Simulation summary

[r²SCAN] hexagonal Mo8Pd4CN5 (0001) surface in P-6m2: surface energy γ = 1.43 J/m2
[r²SCAN] AlSiCN in Pmn21, (110) surface: surface energy γ = 2.47 J/m2
[r²SCAN] NaSr3CdAsS3 in R3m, (11-20) surface: surface energy γ = 0.78 J/m2
[r2SCAN+rVV10] Ta4SeS7 in P-3m1, (0001) surface: surface energy γ = 0.19 J/m2
[r²SCAN] orthorhombic Cs2SnS3 (112) surface in Cmcm: surface energy γ = 0.16 J/m2
[r²SCAN] tetragonal CuAu (111) surface in I4_1/amd: surface energy γ = 1.22 J/m2
[r2SCAN+rVV10] tetragonal SiAs2Te4 (120) surface in P4_2/m: surface energy γ = 0.14 J/m2
[r²SCAN] Cu6Zn7Al4Se8S8 in P1, (100) surface: surface energy γ = 0.49 J/m2
[r²SCAN] hexagonal BaPtAu4 (11-20) surface in P-6m2: surface energy γ = 0.95 J/m2
[r2SCAN+rVV10] orthorhombic MoCd7As16 (101) surface in I222: surface energy γ = 0.57 J/m2
[r2SCAN+rVV10] hexagonal AuHg2 (11-22) surface in P6_3/mmc (remark: perhaps lowered by a distortion): surface energy γ = 0.47 J/m2
[r²SCAN] ZrPdSb in Pnma, (101) surface: surface energy γ = 1.20 J/m2
[r²SCAN] Ag8CuMg15Ga7TiS32 in P1, (01-1) surface (remark: may be polar): surface energy γ = 0.60 J/m2
[r²SCAN] trigonal Li13GaNb14O28 (0001) surface in P-3 (remark: may be polar): surface energy γ = 0.86 J/m2
[r²SCAN] GeSi3O8 in Cc, (130) surface (remark: perhaps lowered by a distortion): surface energy γ = 2.10 J/m2
[r²SCAN] orthorhombic Tc3Co (201) surface in Pmmn: surface energy γ = 2.85 J/m2
[r²SCAN] monoclinic Cu16Mg8RuSi7Se24S8 (11-1) surface in Cm: surface energy γ = 0.53 J/m2
[r²SCAN] cubic MgIr8Ga7 (110) surface in Pm-3m: surface energy γ = 1.52 J/m2
[r²SCAN] monoclinic Tl9GaTi3O12 (001) surface in P2_1: surface energy γ = 0.11 J/m2
[r²SCAN] tetragonal CaPd6Ag (001) surface in P4/mmm: surface energy γ = 1.40 J/m2
[r²SCAN] monoclinic Mg2InIrTeO8 (111) surface in C2 (remark: may be polar): surface energy γ = 1.03 J/m2
[r²SCAN] tetragonal Ti2Fe2Os2AlSb (001) surface in P-4m2, NSP calculation: surface energy γ = 2.78 J/m2
[r²SCAN] monoclinic CuMg23Cd7InO32 (100) surface in Cm (remark: may be polar): surface energy γ = 1.23 J/m2
[r²SCAN] orthorhombic Ga10Si2O19 (010) surface in Cmc2_1 (remark: perhaps lowered by a distortion): surface energy γ = 0.90 J/m2